DFT results

According to PBEsol, LaLuF6 (P2/m) has a formation energy of -4.00 eV per atom.

According to LDA, K4SbTaO6 (P3) (remark: doubtful: it includes the strain energy of another functional's geometry) has a formation energy of -2.12 eV per atom.

According to LDA, ScPdSn (F-43m) has a formation energy of -0.88 eV per atom.

At the PBE level, ZnIn2HfO6 (R-3) shows a formation energy of -2.02 eV per atom.

At the AM05 level, Fe8PtNi3 (P-3m1) (remark: doubtful: it includes the strain energy of another functional's geometry) shows a formation energy of 0.09 eV per atom.

According to vdW-DF2, monoclinic BaBiO3 (C2/m) has a formation energy of -2.16 eV per atom.

According to SCAN, Al3N2As (Imm2) (remark: doubtful: it includes the strain energy of another functional's geometry) has a formation energy of -1.05 eV per atom.

At the PBEsol level, Pd3Ni3GeSi2 (Pm) shows a formation energy of -0.60 eV per atom.

At the LDA level, Pd3Al (Pm-3m) shows a formation energy of -0.64 eV per atom.

At the WC level, CuSeS (Pca21) shows a formation energy of -0.17 eV per atom.

According to r2SCAN, ScPb2TaO6 (Amm2) has a formation energy of -2.58 eV per atom.

According to PBE, Ti3Zn5 (P4/mmm) (remark: doubtful: it includes the strain energy of another functional's geometry) has a formation energy of -0.17 eV per atom.

According to WC, NbVC2 (R-3m) has a formation energy of -0.57 eV per atom.

According to PET-OMat-S (machine-learned potential), Ge2Sc2Te5 (P-3m1) (P-3m1 atomic arrangement with 14% mixed pairs) (remark: doubtful: it includes the strain energy of another functional's geometry) has a formation energy of -0.69 eV per atom.

According to PET-OMAD-S (machine-learned potential), AlB2-type CaSi2 (P6/mmm) has a formation energy of -0.40 eV per atom. In experiments on CaSi2 (C12, R-3m), the formation enthalpy is -151 kJ/mol (298 K).

According to LDA, ScB5N6 (R32) (remark: doubtful: it includes the strain energy of another functional's geometry) has a formation energy of -1.26 eV per atom.

According to r2SCAN, IrNiSi2 (Pmc21) (remark: doubtful: it includes the strain energy of another functional's geometry) has a formation energy of -0.61 eV per atom.

At the rVV10 level, Ge2SbAlTe5 (P3m1) shows a formation energy of -0.16 eV per atom.

According to PBEsol, YInSc8Ga2N12 (C2/m) has a formation energy of -1.48 eV per atom.

At the MACE-MPA-0 (machine-learned potential) level, Ga4Al3As7 (Cm) (Cm atomic arrangement with 43% mixed pairs) shows a formation energy of -0.41 eV per atom.

According to r2SCAN, NbNF (Cmmm) (remark: doubtful: it includes the strain energy of another functional's geometry) has a formation energy of -1.60 eV per atom.

According to rev-vdW-DF2, Al2B4N5P (Cm) has a formation energy of -0.74 eV per atom.

At the r2SCAN level, AgSn4 (P-6m2) (remark: doubtful: it includes the strain energy of another functional's geometry) shows a formation energy of 0.22 eV per atom.

At the PBEsol level, Ti2MoAl5 (Pmm2) shows a formation energy of -0.33 eV per atom.